Simulation summary

crystal  space group  system  experiment  theory  remark  result
Ca$_3$Co$_2$V$_3$O$_{12}$  C2/c, #15  -  -  r2SCAN+U  -  compression modulus 119 GPa
B1 PbS  -  start: r²SCAN  band gap = 0.41 eV (cubic, 298 K)  GW (G0W0 from r2SCAN)  -  calculated band gap 0.95 eV
LiMnI$_3$  R$\bar{3}$, #148  -  -  r2SCAN+rVV10  -  calculated direct band gap 2.65 eV
Bi$_4$O$_3$(BO$_3$)$_2$  P2$_1$/c, #14  -  band gap = 3.02 eV  HSE  -  calculated direct band gap 3.99 eV; calculated energy gap including spin-orbit interaction 3.53 eV
Fe6Ga2Al  Cm  -  -  r²SCAN  -  magnetization M 1.66 μB/atom
orthorhombic Cu$_2$ZnSiSe$_4$  -  -  smallest direct gap = 2.35 eV (wurtz-stannite, 300 K)  HSE  -  calculated direct band gap 1.68 eV
Sc5HfN6  C2/m  (131) surface  -  r²SCAN  on (131), next to N and Sc  r2SCAN H$_2$* dissociation barrier 0.59 eV; kinetic barrier to dissociative adsorption of H$_2$ gas with the r2SCAN meta-GGA 0.498 eV; r2SCAN dissociative adsorption energy of H$_2$ (adjacent fragments) 0.35 eV; r2SCAN transition-state energy for H$_2$ dissociation 0.50 eV
La$_2$S$_3$  Pnma, #62  -  -  r2SCAN+rVV10  -  lowest Γ-point optical vibrational wavenumber 50 cm⁻¹; highest zone-centre phonon wavenumber with the longitudinal-optical (LO) correction 318 cm⁻¹
Pd$_2$PtBi  Pmma, #51  -  -  r²SCAN  -  formation energy from the elements -0.17 eV/atom
CdZr$_3$N$_4$  I4/mmm, #139  -  -  r²SCAN  -  magnetization M 0.00 μB/atom
Sr$_2$Pt$_7$AlAs$_3$  I$\bar{4}$m2, #119  -  -  GGA-PBEsol  -  formation energy from the elements -0.77 eV/atom
Pd$_{16}$S$_7$  I$\bar{4}$3m, #217  (111) facet  -  the study of adsorption in HSE06 (starting from r2SCAN's structures)  -  HSE06-calculated hydrogen adsorption energy ΔE_H -0.54 eV